Computed values

At the MACE-MPA-0 (machine-learned potential) level, the (110) surface of CoAgAl2 intermetallic (P4/mmm) (4.0 Å film) shows a γ_surf of 1.43 J/m².
According to r2SCAN+D3(BJ), a 2D sheet of copper selenide CuSe (P4/nmm) (1 layer) has a work function φ of 5.89 eV.
According to PBE+D4, the neutral point defect Bi_i in LuBi2O4Cl (P4/mmm) (32-atom cell) has a calculated occupied-unoccupied gap of 0.000 eV.
According to PBEsol, an Ag-for-Be substitution in BeLa3PS4 (P-43m) (1 out of 4) (remark: doubtful) has a cell spin magnetic moment of 0.299 μB and a largest single-site spin moment (m_max) of 0.025 μB.
At the HSE06 level, the molybdenum titanium sulfide MoTi3S8 (Cmmm) shows a calculated bandgap energy of 0.00 eV.
At the PBEsol level, the (100) surface of Hf3C2N (C2/m) (20.5 Å film) shows a density of states within about 0.2 eV of the Fermi energy of 0.188 states/eV per atom.
According to HSE06, the neutral point defect v_S (site 1 of 7) in ordered W0.5Mo0.5Se0.25S1.75 (Cm) (24-atom cell) has a calculated largest Eg near the Fermi energy of 1.060 eV and a calculated occupied-unoccupied gap of 1.060 eV.
At the WC level, the (111) surface of fluorite CdF2 (Fm-3m) (9.3 Å film) shows an E_vac − E_VBM of 8.22 eV. When CdF2 (Fm-3m) is measured, the ionisation energy is 11.7 eV (photoemission threshold, UPS).